Simulation summary

According to DFT (PBE), Co substituting for Ga in Sc2InGaN4 [I4/mmm] (1 in 4) has a ΔE_sub of 1.12 eV.
According to MACE-MPA-0 (machine-learned potential), gold at the palladium position in LiPd2Sn [Fm-3m] (1 in 16) has a ΔE_sub of 0.61 eV.
According to DFT (PBEsol), sulfur at the tellurium position in cubic rubidium telluride (1 in 8) has a ΔE_sub of 0.00 eV.
At the r2SCAN+D3(BJ) level, silicon at the gallium position in AgBrGaN [R3m] (1 in 7) shows a ΔE_sub of -0.07 eV.
According to DFT (LDA), phosphorus at the selenium position in CdPbSeTe [R3m] (1 in 7) (remark: doubtful: it includes the strain energy of another functional's geometry) has a ΔE_sub of 1.37 eV.
At the PET-OMat-S+D3(BJ) (machine-learned potential) level, bromine at the sulfur position in ordered WS0.5Se1.5 [P3m1] (1 in 4) shows a ΔE_sub of 1.29 eV.
At the PBE+D3(BJ) level, Cl substituting for S in BiSbSTe2 [R3m] (1 in 7) shows a ΔE_sub of 0.05 eV.
At the DFT (LDA) level, vanadium at the tin position in S4SnTi [P3m1] (1 in 4) (remark: doubtful: it includes the strain energy of another functional's geometry) shows a ΔE_sub of -0.94 eV.
According to DFT (PBE), silver at the zinc position (site 5 of 5) in Mg2O7Zn5 [R3m] (1 in 15) has a ΔE_sub of 3.76 eV.
At the DFT (r2SCAN) level, barium at the yttrium position in Al2LaO6Y [R32] (1 in 4) shows a ΔE_sub of 4.48 eV.
According to vdW-DF2, zinc at the aluminum position (site 2 of 4) in Al7As4P3 [C2] (1 in 14) (remark: doubtful: it includes the strain energy of another functional's geometry) has a ΔE_sub of 1.60 eV.
At the PET-OMat-S (machine-learned potential) level, silicon at the antimony position (site 1 of 2) in Ge3Sb2Se6 [Cm] (1 in 6) (remark: doubtful: it includes the strain energy of another functional's geometry) shows a ΔE_sub of 0.17 eV.